DFT results

TlSr4Hf12TaO32 (P1) | HSE06 | atomic volume: 12.6 A^3/atom
Nb$_2$NiAl$_3$ (P6$_3$/mmc, hexagonal) | r2SCAN | shear modulus μ: 120 GPa | E: 291 GPa
Fe$_2$Al$_3$Si (Fd$\bar{3}$m, cubic) | r2SCAN (remark: not an altermagnet) | transport spin polarization for the optimal current direction: 0.00 % | maximum altermagnetic spin splitting: 0.00 eV | mean altermagnetic band splitting: 0.000 eV
MoSi2-type FeAl$_2$, spin polarization neglected | r2SCAN | calculated E$_g$ (direct): 0.74 eV